{"compound": "NiCl2 adsorbed on the Ni (111) facet", "method": "RPBE//rev-vdW-DF2", "remark": "the same calculation in rev-vdW-DF2 missed its lab check", "adsorption energy (negative if bound) [eV]": -1.83, "formation energy (against Ni(s), HCl(g) and H2(g)) [eV]": -0.87}